Formula & Symmetry & Theory & Result \\
\hline
orthorhombic Ga2Ni2La & Fddd, orthorhombic & r2SCAN meta-GGA & distance between the nearest nickel and gallium atoms 2.39 angstrom; distance between the nearest lanthanum and nickel atoms 2.93 angstrom \\
CaPd2SbH & Cmcm & r2SCAN meta-GGA & distance between the nearest palladium and hydrogen atoms 1.76 angstrom; distance between the nearest palladium and antimony atoms 2.65 angstrom; distance between the nearest calcium and hydrogen atoms 2.83 angstrom \\
monoclinic Ag2Pd8Ni & C2/m, monoclinic & r2SCAN meta-GGA & distance between the nearest nickel and palladium atoms 2.67 angstrom; dNN(Pd–Pd) 2.68 angstrom; distance between the nearest palladium and silver atoms 2.78 angstrom \\
rhombohedral Pt3NiB & R-3m, rhombohedral & r2SCAN meta-GGA & distance between the nearest platinum and boron atoms 2.14 angstrom; dNN(Ni–Ni) 2.75 angstrom \\
orthorhombic Ni4Zr2HfSi4 & Immm, orthorhombic & r2SCAN meta-GGA & distance between the nearest nickel and silicon atoms 2.33 angstrom; distance between the nearest hafnium and silicon atoms 2.70 angstrom; distance between the nearest zirconium and nickel atoms 2.79 angstrom \\
tetragonal PtBi2O4 & P4/ncc, tetragonal & r2SCAN meta-GGA & distance between the nearest platinum and oxygen atoms 2.03 angstrom; distance between the nearest bismuth and oxygen atoms 2.15 angstrom \\
C14 Os2Ho & - & r2SCAN meta-GGA & dNN(Os–Os) 2.55 angstrom; distance between the nearest holmium and osmium atoms 3.09 angstrom \\
monoclinic ZnAu4Ti & C2/m, monoclinic & r2SCAN meta-GGA & distance between the nearest gold and zinc atoms 2.70 angstrom; distance between the nearest titanium and gold atoms 2.78 angstrom \\
KWCl6 & C2/c & r2SCAN+U+rVV10 & distance between the nearest tungsten and chlorine atoms 2.31 angstrom; distance between the nearest potassium and chlorine atoms 3.18 angstrom \\
orthorhombic USr2RbS5 & Immm, orthorhombic & r2SCAN+rVV10 & distance between the nearest uranium and sulfur atoms 2.55 angstrom; distance between the nearest strontium and sulfur atoms 2.91 angstrom; distance between the nearest rubidium and sulfur atoms 3.70 angstrom \\
orthorhombic TiTlLiO3 & Cmcm, orthorhombic & r2SCAN meta-GGA & distance between the nearest titanium and oxygen atoms 1.77 angstrom; distance between the nearest lithium and oxygen atoms 2.11 angstrom; distance between the nearest thallium and oxygen atoms 2.76 angstrom \\
hexagonal PdNiLa2Ge2 & P-6m2, hexagonal & r2SCAN meta-GGA & distance between the nearest nickel and germanium atoms 2.45 angstrom; distance between the nearest palladium and germanium atoms 2.45 angstrom; distance between the nearest lanthanum and nickel atoms 3.22 angstrom \\